First-principles data

r²SCAN-D4//ωB97X-D3(BJ) run on dipolar dissociation (DD) of an isolated GeCl₃(O₂CH) molecule by electron impact to give GeCl₃⁻ and isomerized O₂CH⁺ (remark: not checked against measurements) finished: thermochemical threshold energy at 0 K = 7.50 eV
r²SCAN+rVV10 run on amorphous SiO2 with 4.1 OH per nm², reaction OH* + OctSH → C8H17S* + H2O (OctSH = 1-octanethiol), 2.90 nm² cell (remark: one patch of a glass that a learned potential made; the slab has a lower form) finished: H-O distance at the transition state (a bond that the reaction forms) = 1.39 Å, Si-S distance at the transition state (a bond that the reaction forms) = 2.27 Å, S-H distance at the transition state (a bond that the reaction breaks) = 1.53 Å, Si-O distance at the transition state (a bond that the reaction breaks) = 1.91 Å, lower bound on the transition state's imaginary frequency = 972 cm-1, zero-point correction to the transition-state energy (relative to the separated reactants) = 0.00 eV
r²SCAN-D4//PBE0-D3(BJ) run on gas-phase reaction Li(iPr-amd) + H2O → Li(OH) + HiPr-amd, iPr-amd: N,N'-diisopropylacetamidinato (remark: not checked against measurements) finished: reaction enthalpy at 298 K = 37.4 kJ/mol
HSE06 on r²SCAN geometries run on P63mc 4H-SiC with 2.78% Ga occupancy of the Si sublattice (1.3×10²¹ cm⁻³), periodic array of neutral dopants, site beside 4 C (hexagonal), at the undoped r2SCAN lattice, site symmetry 3m, no spin-orbit coupling (remark: this method missed its lab check; another form is close in energy, and other methods may prefer it) finished: optical effective mass (undoped host with as many holes in rigid bands) = 1.03 m_e, unscreened plasma energy (undoped host with as many holes in rigid bands) = 1.34 eV
LAK with a full core hole on r²SCAN geometries run on amorphous mixed oxide of indium, gallium and zinc in the atomic proportions 2:1:2, O atom (neighbours Ga at 1.90 Å (which has 4 O), Zn at 1.99 Å (4 O), In at 2.23 Å (6 O), In at 2.27 Å (5 O)), defect-free, quenched sample 4, rearranged to a lower form, 1 eV broadening, energy scale calibrated to ZnO's measured peak (remark: such values missed their lab check; a learned potential made the glass) finished: onset of the O K-edge absorption (where the cross-section reaches 0.25 Mb) = 532.30 eV, centroid of the O K-edge absorption (over 528 to 548 eV) = 538.35 eV, peak energy of the O K-edge absorption (1st of 2 peaks) = 534.7 eV, peak energy of the O K-edge absorption (2nd of 2 peaks) = 537.8 eV
DFT (r2SCAN) run on H interstitial in amorphous In-Ga-Zn-O (In:Ga:Zn = 4:1:1), 174-atom sample no. 6 (remark: a learned potential made the glass; the activation energy is too high, to judge by measurements) finished: long-range migration barrier from the deepest site (charge +1) = 1.45 eV
rev-vdW-DF2 run on adlayer of NbCp on Si-terminated NbSi2(10-12), 2.05 nm² cell (remark: the surface itself rearranges) finished: work function (3.4 per nm²) = 3.88 eV, mean Bader charge per adsorbate (3.4 per nm²) = 0.49 e, work function (4.9 per nm²) = 4.17 eV, mean Bader charge per adsorbate (4.9 per nm²) = 0.42 e
r²SCAN+rVV10 on rev-vdW-DF2 geometries run on clean Co(0001), ordered monolayer of the carboxylic acid C12H24O2 (R-COOH → RCOO* + ½ H2, R = undecyl) (remark: this kind of calculation missed its lab check) finished: packing density with the lowest energy per molecule (out of 3.81, 4.76 and 5.44) = 4.76 molecules/nm²
DFT (PBEsol) run on WSi2 (space group I4/mmm), randomly placed interstitial H atoms, 12.2 per 100 lattice sites finished: density of states at the Fermi level = 0.23 states/(eV atom)
optB86b-vdW on r²SCAN geometries run on Al₃Sc (space group Pm-3m, #221), vacancy-mediated migration of manganese, on Al's site, paired with a vacancy of Al (remark: not checked against measurements; activation energies built on it missed their lab check) finished: migration barrier (in all three dimensions) = 1.25 eV, top of the highest hop in which the guest moves (above the lowest guest-vacancy pair) = 1.25 eV
HSE06 + one-dimensional multiphonon theory run on sinoite (Si₂N₂O), Sn_Si, net spin 1 μB at charge -1 and 0 μB at charge -2 (remark: one charge is never the lowest (negative U); one vibration describes it poorly; such values missed their lab check badly, and real capture can be far faster) finished: direct multiphonon capture cross-section at 300 K (electron capture at charge -1) = 4.1e-18 cm², direct multiphonon capture cross-section at 150 K (electron capture at charge -1) = 3.7e-19 cm², direct multiphonon capture cross-section at 450 K (electron capture at charge -1) = 1.3e-17 cm², direct multiphonon capture coefficient at 300 K (electron capture at charge -1) = 7.1e-11 cm³/s, activation energy of the capture cross-section near 300 K (electron capture at charge -1) = 0.08 eV
optB88-vdW//rev-vdW-DF2 run on reaction SiH* → H* + Si* on Mo/Si-terminated tetragonal MoSi2(110) (remark: not checked against measurements) finished: reaction energy (each species adsorbed separately) = -0.04 eV
DFT (r2SCAN) run on amorphous mixed oxide of indium, gallium and zinc in the atomic proportions 3:2:1, In atom (neighbours O at 2.06, 2.10, 2.13, 2.14 and 2.36 Å; nearest metal In at 3.35 Å; 5.59 Å from the defect) at an O vacancy holding one H (charge 0; as H on metal; the missing O was bonded to 1 In, 1 Ga and 1 Zn; nearest metals Ga at 1.9 Å, In at 2.0 Å, Zn at 2.3 Å, In at 2.8 Å and Ga at 3.0 Å) (remark: not checked against measurements; a learned potential made the glass; it may ionize in a larger cell; this method's Ga and In couplings were 30 to 70% too small in two measured radicals; the isotropic part lacks core polarization; this form is never the stable one in HSE06) finished: isotropic ¹¹⁵In hyperfine coupling = 116 MHz, principal ¹¹⁵In hyperfine value (smallest in size) = 115 MHz, principal ¹¹⁵In hyperfine value (middle in size) = 115 MHz, principal ¹¹⁵In hyperfine value (largest in size) = 119 MHz
r²SCAN+rVV10 on rescaled r²SCAN geometries run on Ta2N (space group P-31m), Cl trapped at a vacancy of N, the lowest of the inequivalent N sites (remark: not checked against measurements; the lowest interstitial has a host atom off its site, which may take a high barrier to reach) finished: log10 of the vacancies per host atom needed to trap half of the Cl (100 °C) = -33.9, log10 of the vacancies per host atom needed to trap half of the Cl (400 °C) = -18.9, log10 of the vacancies per host atom needed to trap half of the Cl (800 °C) = -11.9
r²SCAN+rVV10 run on native oxide of tungsten, modeled as amorphous WO₃ with 4.1 OH per nm², reaction O-H* + RuO4 → O-RuO3(OH)*, 1.46 nm² cell (remark: one patch of a glass that a learned potential made) finished: Bader charge of the reacting H atom at the transition state = 0.66 e, Bader charge of the reacting Ru atom at the transition state = 2.43 e
r²SCAN+rVV10 run on short-circuited ZrN(111)/GaN(0001)/ZrN(111) capacitor with a wurtzite film and Zr-terminated electrodes, 8 cation planes thick, rock-salt ZrN strained to fit the film, abrupt single-domain model (remark: not checked against measurements; carriers spilled into the film in r2SCAN+rVV10, so barriers and fields reflect a pinned band edge, not the interface) finished: out-of-plane zero-field polarization of the structure in the film's middle (counted from the layered hexagonal structure) = 138.2 μC/cm², electric displacement field in the film's middle = 143.6 μC/cm²